{"formula": "Ag3In2BiO6", "sg": "C2/m", "case": "(010) surface, 10.2 Å film", "xc": "PBEsol+D3(BJ)", "electron affinity [eV]": 3.44}
{"formula": "Sr2ZrSnO6", "sg": "No. 87", "xc": "PBEsol", "remark": "doubtful: it includes the strain energy of another functional's geometry", "energy of mixing from SrSnO3 and SrZrO3 in the I4/mcm structure [meV/atom]": -20.95}
{"formula": "Ti2Br3Cl5", "sg": "P1", "xc": "vdW-DF-cx", "remark": "doubtful", "electron effective mass [m_e]": 3.48}
{"formula": "In4Sb3P", "sg": "No. 215", "xc": "LDA", "bulk modulus [GPa]": 51}
{"formula": "NbMoW", "sg": "No. 164", "xc": "PBE", "volume [Å³/atom]": 16.5}
{"formula": "SbGaSe2Te", "sg": "No. 8", "case": "2D form, N = 2 layers", "xc": "PBEsol+D3(BJ)", "remark": "doubtful", "work function [eV]": 4.62}
{"formula": "Hf2Se3Te", "sg": "No. 8", "xc": "PBE+D3(BJ)", "lattice constant a [Å]": 14.11, "lattice constant b [Å]": 3.751, "lattice constant c [Å]": 6.508, "density [g/cm³]": 7.834, "mean distance to the nearest neighbour [Å]": 2.698, "β of the conventional cell [°]": 117.4}
{"formula": "Sb2Se2Te", "sg": "R3m", "case": "sheet, 3 layers", "xc": "PBE+D2", "remark": "doubtful: it includes the strain energy of another functional's geometry", "cleavage energy [J/m2]": 0.40}